First-principles data

hydroxylated monoclinic HfO2(-111), with 2.3 terminal OH and 2.3 bridging OH per nm², surface O atom (bonded to 3 Hf, and to Sn of the adsorbate; 1.3 Å below the adsorbate-free surface's top heavy atom) beside the adsorbed product of the step O-Sn(NMe2)3* + H2O → O-Sn(NMe2)2(OH)* + HNMe2 (earlier: Sn(NMe2)4 binds at O-H and loses NMe2 as HNMe2), coverage 0.76 per nm²
functional: r²SCAN ΔSCF on r²SCAN+rVV10 geometries
remark: its lab check passed, but had no case like this; the product may have lower forms
O 1s core-level binding energy (CLBE, from the surface's pre-adsorption vacuum level, aligned to one measured peak): 535.13 eV
O 1s CLS relative to the substrate component: -0.07 eV
initial-state contribution to the substrate-referenced oxygen 1s binding-energy shift: -0.11 eV
final-state component of the O 1s CLS (referenced to the substrate line): 0.04 eV